When HfV₂WO₁₀ (space group P4, no. 75) (at a pressure of 2.5 GPa) is calculated with GGA-PBEsol, the median energy of the optical transitions is 5.356 eV.
When α-CO (space group P213) (-2.4% uniaxial strain along [001]) is calculated with r2SCAN+D3(BJ), the median energy of the optical transitions is 10.91 eV and the uniaxial stress, positive in tension is -0.045 GPa.
When Ga₄AlP₅ (space group I4̄m2, no. 119) (at a pressure of 6 GPa) is calculated with TASK, the median energy of the optical transitions is 5.867 eV.
When Tl2LiAgBr2Cl2 (space group Pmm2) (on the lattice of Cs2LiAgBr2Cl2) is calculated with GGA-PBEsol, the median energy of the optical transitions is 5.739 eV.
When Ag₃AlGa₂S₆ (space group P31m, no. 157) (ordering with P31m symmetry, 33% of pairs unlike) is calculated with GGA-PBEsol, the median energy of the optical transitions is 4.455 eV and the energy relative to the P31m order with 67% unlike pairs is -0.298 meV/atom.
When ST12 Ge (-1.5% isotropic strain within the (100) plane) is calculated with LDA, the median energy of the optical transitions is 2.057 eV, the energy relative to the unstrained cell is 4.417 meV/atom and the mean in-plane stress, positive in tension is -2.355 GPa.
We ran rVV10 on Cu2ZnSiSe4 (space group Pmn21) and found that its median energy of the optical transitions is 3.767 eV.
When Ag₂InGaO₄ (space group P3̄1m, no. 162) is calculated with HSE06, the median energy of the optical transitions is 6.734 eV.
When Sn₄PbCdSe₆ (space group C2/m, no. 12) is calculated with MS-B86bl, the median energy of the optical transitions is 2.007 eV.
We ran r²SCAN on chalcopyrite-type CuPN₂ and found that its median energy of the optical transitions is 8.433 eV.
We ran r²SCAN on ScBiO4 (space group Cmmm) (+1% biaxial strain in the (010) plane, other dimensions held) and found that its median energy of the optical transitions is 6.257 eV, its energy relative to the unstrained cell is 3.463 meV/atom and its mean in-plane stress, positive in tension is 4.632 GPa.
We ran GGA-PBEsol on Ga₈N₂AsP₃Sb₂ (space group C2, no. 5) and found that its median energy of the optical transitions is 3.633 eV.
When NaLiRaSnSe₄ (space group I4̄, no. 82) (-2.4% isotropic strain within the (001) plane) is calculated with HSE06+BSE, the median energy of the optical transitions is 5.519 eV.
We ran G0W0+BSE on Cd2SeS (space group Pmc21) and found that its median energy of the optical transitions is 4.216 eV.
When K₂Au₂ZrTe₄ (space group C222, no. 21) is calculated with TASK, the median energy of the optical transitions is 4.206 eV.
When BAsH₅Br (space group Cmc2₁, no. 36) is calculated with rev-vdW-DF2, the median energy of the optical transitions is 7.945 eV.